Simulation summary

Q: What does DFT-PBEsol give for In_Ir at the 60° 1/2⟨110⟩ dislocation in Ir (iridium) (Fm-3m, cubic) (dislocation with b = 1/2⟨110⟩ lying along ⟨110⟩ in the (111) slip plane, defect–image distance 8.1 Å along the line) (remark: the same calculation in r2SCAN missed its lab check in other metals)?
A: The binding energy to the dislocation (positive = attractive) is 1.11 eV.

Task: estimate the HISS result for an O vacancy near the interface of SiO2 on Si(001) (0.2 Å into the Si from interface 2, at a site bonded to 2 Si) (remark: one site in one model; shallow levels aren't counted).
Answer: single stable charge state over the full range of EF in the Si gap 0.00 e

Q: What does harmonic transition-state theory on RPBE//rev-vdW-DF2 give for the reaction Ru(CH2CHCHCH2)(PhEt)* → Ru(cyclo[C(CHCH3)CHCHCHCHCH])(CH2CHCHCH2)* + H* on Ru(0001) precovered with 10.1 H per nm² (1.59 nm² cell, PhEt: ethylbenzene) (remark: the search may have missed a lower arrangement of the layer; may be too fast, as any rise to the separated fragments isn't counted)?
A: The lg(k_fwd/s⁻¹) at 200 °C is 6.1, the lg(k_fwd/s⁻¹) at 300 °C is 7.2, the lg(k_fwd/s⁻¹) at 400 °C is 8.0 and the log₁₀ of the reaction probability per gas-surface collision at 300 °C, without blocking by the layer is -11.4.

Task: estimate the ωB97M-V//ωB97X-D3(BJ) result for F⁻ formation from gas-phase CF3CH2I⁻ by neutral loss of CH2ICF2 (parent molecule: 1,1,1-trifluoro-2-iodoethane) (remark: not checked against measurements).
Answer: energy of dissociation at 0 K 2.98 eV

Task: estimate the ωB97M-V//ωB97X-D3(BJ) result for the fragmentation of an isolated NbCl5(AsH3) molecule into NbCl5⁻ and AsH3 upon electron attachment (remark: not checked against measurements; far from the other functionals).
Answer: 0 K thermochemical threshold energy -3.01 eV

Task: estimate the DFT-PBEsol result for Ga-doped zinc-blende Zn0.67Mg0.33O (12.5% of cation sites) with 6.25% compensating cation vacancies (fully relaxed Zn23Mg16Ga6O48 supercell, one special quasi-random structure) (remark: not checked against measurements).
Answer: total energy relative to the wurtzite structure 37.8 meV per formula unit

Q: What does ωB97M-V/SMD//B3LYP-D4 with no outer waters and a literature proton hydration energy give for the aqueous half-reaction [Te(OH)6] + 2 e⁻ ⇌ [TeO2(OH)2]²⁻ + 2 H2O (remark: this method missed its lab check; the method's mean absolute error on like measurements is 0.49 V)?
A: The standard redox potential (vs. SHE) is 0.25 V.

Q: What does r2SCAN with spin–orbit coupling give for TaPd2 (Immm, orthorhombic) (r2SCAN-relaxed structure, a < b < c)?
A: The a-axis ρ₀λ figure of merit in the constant-mean-free-path approximation is 7.32 ×10⁻¹⁶ Ω m², the resistivity–mean free path product for transport along b, constant-λ approximation is 8.15 ×10⁻¹⁶ Ω m², the ρλ along the c axis at constant λ is 20.6 ×10⁻¹⁶ Ω m² and the constant-mean-free-path ρλ (harmonic mean over the three principal axes) is 9.75 ×10⁻¹⁶ Ω m².

Q: What does r2SCAN ΔSCF on r2SCAN+rVV10 geometries give for a surface Si atom (bonded to O and 2 C, and to Cl of the adsorbate; 1.4 Å below the adsorbate-free surface's top heavy atom) beside reacted BCl3 (split into CH3BCl2 (with CH3 from the slab, with no bond to the surface) and Cl (on Si)) on trimethylsilylated α-cristobalite SiO2(101) (2.4 OSiMe3/nm², 2.4 OH/nm²) (areal coverage of 0.61 per square nanometer) (remark: its lab check passed, but had no case like this; one of several forms of this termination; other products may be lower)?
A: The BE(Si 2p3/2) relative to E_vac of the surface prior to adsorption (single-line experimental calibration) is 106.68 eV, the silicon 2p3/2 core-electron binding energy shift (ΔCEBE) from the same level in the substrate is -1.16 eV, the ΔBE_initial(Si 2p3/2) vs. substrate peak is -0.82 eV and the final-state (screening) contribution to the Si 2p3/2 binding energy shift from the substrate line is -0.34 eV.

Task: estimate the transition-state theory with Eckart tunneling on r2SCAN-D4//ωB97X-D3(BJ) result for the vapor-phase conversion of TaI5 and SiH2Cl2 into TaHI4 and SiHCl2I by exchange of ligands (remark: not checked against measurements).
Answer: base-10 logarithm of the limiting high-pressure rate constant k∞ in cm³ molecule⁻¹ s⁻¹ at 100 °C -25.4, base-10 logarithm of the limiting high-pressure rate constant k∞ in cm³ molecule⁻¹ s⁻¹ at 200 °C -23.4, base-10 logarithm of the limiting high-pressure rate constant k∞ in cm³ molecule⁻¹ s⁻¹ at 300 °C -22.0 and base-10 logarithm of the limiting high-pressure rate constant k∞ in cm³ molecule⁻¹ s⁻¹ at 400 °C -21.0

Task: estimate the PBE0-D3(BJ) result for gaseous Ti(NMe2)4(NH3).
Answer: shortest Ti-N bond length (center to ligand) 1.885 Å, longest center-to-ligand Ti-N distance 3.786 Å, intrinsic atomic orbital (IAO) charge of the central Ti atom 1.32 e and q_Bader(Ti), central atom 2.12 e

Q: What does transition-state theory on rev-vdW-DF2//r2SCAN+rVV10 give for MoO2Cl2 adsorbed on a full inhibitor layer of 1,2,4-triazole (bound by triazole + NH2* → C2H2N3* + NH3; 3.4 per nm²), less one molecule per cell, on amorphous Si3N4, surface groups: 4.3 NH2/nm² + 4.3 NH/nm² (cell footprint 1.16 nm², gas pressure set to 10 Pa) (remark: not checked against measurements; one patch of a glass that a learned potential made; the slab has a lower form; with estimated vibrations)?
A: The log10 θeq of the intact molecule at 400 °C, neglecting reactions is -4.6.

Task: estimate the DFT (LDA) result for wurtzite GaN containing 8.33 at.% lutetium relative to total cations ((0001)-oriented film at -2% biaxial strain, single Ga44Lu4N48 special quasirandom structure) (remark: not checked against measurements).
Answer: squared thickness-mode coupling factor k_t² 1.2 %

Task: estimate the LAK + Boltzmann transport with a constant mean free path result for Mg2Ir5GeB2 (P4/mbm, tetragonal) (at the r2SCAN equilibrium geometry) (remark: the same calculation in r2SCAN missed its lab check; so anisotropic that a polycrystal's value can lie far from the mean).
Answer: apparent carrier concentration from the magnitude of the mean Hall coefficient at 295 K 2.82 ×10²² cm⁻³ and μH(295 K) per nm of mean free path 0.827 cm² V⁻¹ s⁻¹

Task: estimate the ωB97M-V//ωB97X-D3(BJ) result for gaseous Y(SiH3)3 (name: tris(silyl)yttrium).
Answer: energy change of the cation on relaxation from the neutral geometry (with rearrangement) -2.22 eV and E(anion, optimized) − E(anion, neutral geometry) -0.16 eV

Task: estimate the rev-vdW-DF2 with HSE06 band edges result for F in an interstitial position in tetragonal barium metatitanate (each chemical potential set to the energy per atom of the pure element) (remark: the perfect host is probably unstable at 0 K; a lower state may be missing; not checked against measurements).
Answer: formation energy ΔEf with the Fermi level at the center of the bandgap -0.52 eV and stable charge state q at midgap EF 1 e

Q: What does r2SCAN+rVV10 give for the reaction [C6H6N]* + MoCl5 → Cl* + [C6H6N]MoCl4 at a full inhibitor layer of aniline (bound by aniline + OH* → C6H6N* + H2O; 2.7 per nm²) on amorphous TiO2 surface bearing 4.1 OH groups per nm² (in-plane cell area 1.46 nm²) (remark: not checked against measurements; one patch of a glass that a learned potential made)?
A: The ΔEr for non-interacting reactants going to non-interacting products is -0.65 eV.

Task: estimate the r2SCAN+rVV10//rev-vdW-DF2 result for solid Zr(C6H7N2)2(NMe2)2 (C6H7N2 has SMILES CN=c1cccc[n-]1) (molecular crystal, space group Fdd2, 2 formula units per primitive cell, hypothetical packing copied from the Ti analogue) (remark: the same calculation in rev-vdW-DF2 missed its lab check on differences between like compounds).
Answer: sublimation energy excluding zero-point and thermal contributions 137.2 kJ mol⁻¹ and estimated sublimation enthalpy ΔH_sub at 298 K (static ΔE_sub − 2RT) 132.3 kJ mol⁻¹

Task: estimate the PBE0-D3(BJ)//ωB97X-D3(BJ) result for the gas-phase dissociative electron attachment e⁻ + SnH(OH)3 → SnH(OH)2⁻ + OH (remark: not checked against measurements).
Answer: 0 K thermochemical threshold energy 1.47 eV

Task: estimate the rev-vdW-DF2 result for CH3CCHC(CH3)O* on Al/Rh-terminated RhAl(110) (remark: this method missed its lab check).
Answer: E_form (ref. CH4(g), H2O(g), H2(g)) 4.46 eV

Q: What does r2SCAN with HSE06 band edges give for As on O's site in MgAl2O4 spinel (Fd-3m) (remark: such peaks were too low in GaN; this method missed its lab check on levels)?
A: The emission maximum assuming radiative hole capture by a center of charge -1 is 3.17 eV.

Q: What does HISS + transition-state theory with r2SCAN prefactors give for missing oxygen atom in amorphous In-Zn oxide with an In-to-Zn atomic ratio of 1:3 (sample #7, 153 atoms) (remark: a learned potential made the glass; not checked against measurements; corrected for the glass's own relaxation)?
A: The log10 D_eff [cm²/s] (T = 400 °C, EF = CBM, trapping at q = 0) is -12.2.

Q: What does r2SCAN+rVV10//rev-vdW-DF2 give for the reaction Al(C2H5)(Cp)* → Al(Cp)* + C2H5* on Al-terminated RuAl(100) (remark: the same calculation in rev-vdW-DF2 missed its lab check)?
A: The ETS − EIS, with the adsorbed reactant as initial state is 0.83 eV.

Q: What does ωB97X-D3(BJ) give for gaseous CHF2CF2CHF2⁺ (doublet, cation of: 1,1,2,2,3,3-hexafluoropropane)?
A: The highest Hirshfeld spin population among the fluorine atoms is 0.10, the minimum stockholder (Hirshfeld) spin population summed over the atoms of one CH group is 0.08, the highest Hirshfeld spin population on one CH group is 0.28 and the Hirshfeld-integrated spin density on the C atom without attached H is 0.25.

Task: estimate the r2SCAN-D4//ωB97X-D3(BJ) result for the dissociation of gaseous W(C2H4)(CO)4 into W(C2H4)(CO)3 and CO (remark: not checked against measurements).
Answer: D_0 2.08 eV

Q: What does scalar-relativistic r2SCAN give for a single gas-phase pair of neutral Sc and Nb atoms (lowest-energy electronic state found)?
A: The highest occupied molecular orbital (HOMO) energy at r = 0.25 Å is -4.83 eV, the highest occupied molecular orbital (HOMO) energy at r = 0.3 Å is -5.59 eV, the highest occupied molecular orbital (HOMO) energy at r = 0.35 Å is -4.83 eV, the highest occupied molecular orbital (HOMO) energy at r = 0.4 Å is -4.09 eV, the highest occupied molecular orbital (HOMO) energy at r = 0.45 Å is -4.91 eV and the highest occupied molecular orbital (HOMO) energy at r = 0.5 Å is -5.11 eV.

Task: estimate the DFT-r2SCAN result for an O atom (bonded to 3 In and 1 Ga; 3.19 Å from the defect) at interstitial H (charge -1; as a hydroxyl; nearest metals In at 2.5 Å, Zn at 2.6 Å, In at 2.8 Å, Zn at 2.8 Å and Zn at 2.8 Å) in amorphous InGaZnO4 of low density (4.75 g/cm³) (remark: such values missed their lab check; a learned potential made the glass; metals trap two of the electrons, and in HSE06 such forms are almost never as stable as charge +1; includes a lasting rearrangement of the glass).
Answer: ¹⁷O quadrupole coupling constant (C_Q) -3.01 MHz and quadrupole asymmetry parameter η 0.73

Task: estimate the CCSD(T)//ωB97X-D3(BJ) result for the gas-phase dissociative electron attachment e⁻ + EtNH2 → NHEt + H⁻ (parent molecule: ethylamine) (remark: not checked against measurements).
Answer: 0 K thermochemical threshold energy 3.48 eV

Q: What does r2SCAN+rVV10 with HSE06 band edges give for a B substitutional on Sb in InSb (indium monoantimonide) (remark: a further charge may be stable; this method missed its lab check)?
A: The max. stable charge state q is 0.00 e and the lowest stable charge state is -2 e.

Q: What does HSE06-D3//r2SCAN+rVV10 give for iPrOH adsorbed on Si(110), with one H on each top Si atom (non-dissociative adsorption, θ = 0.80 nm⁻²) (remark: not checked against measurements)?
A: The binding energy to the surface (negative if bound) is -0.31 eV.

Task: estimate the a collision-limit estimate on PBE0-D3(BJ) result for the gas-phase reaction ZrCl3(OEt) → ZrCl3 + OEt (remark: not checked against measurements).
Answer: log10 k∞ (s⁻¹), upper bound, 200 °C -32.6, log10 k∞ (s⁻¹), upper bound, 300 °C -23.6 and log10 k∞ (s⁻¹), upper bound, 400 °C -17.2

Q: What does DFT-PBEsol give for Ag3 cluster adsorbed on the bare WC(0001) surface with W termination (lowest-energy isomer identified, without surface reaction) (remark: the same calculation in r2SCAN+rVV10 missed its lab check)?
A: The energy per atom to break the cluster up completely into isolated adatoms on the surface is 0.06 eV, the reaction energy for cluster(N) → cluster(N−1) + isolated adatom, all adsorbed is 0.21 eV, the formation energy per atom relative to the bulk metal is 0.00 eV and the per-atom atomisation energy of the adsorbed cluster into gas-phase atoms, leaving the clean slab is 3.08 eV.